Calculated properties

| Formula | Theory | Hirshfeld atomic charge on molybdenum in reactant 1 [e] | H–O bond length (reacting bond, second reactant) [Å] | H–O Mayer bond order in the second reactant (reacting bond) |
|---|---|---|---|---|
| bimolecular gas-phase addition step HCOOH + MoO2Cl2 → MoO(HCOO)(OH)Cl2 | ωB97X-D3(BJ) | 0.89 | 0.97 | 0.95 |